DFT results

rock-salt PbTe (Fm-3m), (001) surface, 13.1 Å film | PBE | valence band maximum below the vacuum level: 4.64 eV; vs experiment: PbTe (Fm-3m): ionisation energy 5 eV (photoemission threshold)
ZrSnSe3Te (P3m1), Bi substituting for Sn, 1 in 4 | PBE+D3(BJ) | cell length a: 3.852 Å | c: 12.36 Å | ⟨d⟩ from the doped site to its 6 NNs: 2.856 Å | volume change per atom: 1.529 %
(11-20)-oriented InCdScO4 surface (R3m), d_slab = 5.1 Å | LDA | electron affinity: 4.24 eV
InGa2AlP4 (P-4m2) | PBEsol | cell length a: 3.923 Å | c: 11.14 Å
MoWSTe3 (Pmc21) | HSE06@PBE | computed Eg^dir: 1.267 eV
Si3AsP2, sheet | r2SCAN+D3(BJ) | valence band maximum below the vacuum level: 5.81 eV
Bi2O2Se (I4/mmm), bromine-on-selenium substitution, on 1 of 5 sublattice sites | PBE | cell length a: 3.978 Å | c: 12.27 Å | ⟨d⟩ from the doped site to its 20 NNs: 3.620 Å | volume change per atom: 1.479 %
GaAlAs2 (P1), neutral Ga-on-Al antisite (site 2 of 2), 36-atom cell | PBE | mean outward NN displacement Δr around the defect: 0.013 Å | max. displacement of host atoms: 0.014 Å
Ni3CoSi8 (Pmmm), neutral vacancy on the nickel sublattice (site 1 of 2), 24-atom cell, chemical potentials of the pure elements | LDA (remark: doubtful: it includes the strain energy of another functional's geometry) | formation energy E_f: 2.66 eV
ZnSn2MgO4 (Cmmm) | r²SCAN (remark: doubtful: the cell and its end members may not have kept one structure) | formation energy referenced to the Cmmm phases of Mg3ZnO4 and Sn3ZnO4: 202.9 meV atom⁻¹
Si2CGe (P3m1), (11-20) surface, 3.4 Å film | PET-MAD-S 1.6 (machine-learned potential) | specific surface energy: 0.45 J/m^2
(0 0 1)-oriented tetragonal BaO2 surface, d_slab = 3.4 Å | HSE06@PBE | computed bandgap: 4.38 eV